parallel bilayer of ZnCl2 in the CdI2 structure on PtS2, stacking AbC–BcA, stacking listed bottom to top, anions in uppercase, layers strained to a common in-plane lattice constant by r2SCAN+rVV10 (remark: not checked against measurements; rough, as the fitted sliding curve is poor) => interlayer shear frequency ωS in the rigid-layer model 17.1 cm-1
a bilayer of PtSSe (S-Pt-Se from the bottom) on PtSSe (Se-Pt-S from the bottom) in AcB AcB stacking, sites lettered from the bottom, anions in capitals by optB86b-vdW (remark: not checked against measurements) => interlayer shear frequency ωS in the rigid-layer model 31.4 cm-1, layer-breathing mode (LBM) frequency for rigid layers 30.2 cm-1